Crystal  Space group  System  Theory  Surface energy γ [J m⁻²]
Fe2SeTe  P-6m2  (11-20) surface, 3.9 Å film  PET-OMat-S (machine-learned potential)  0.1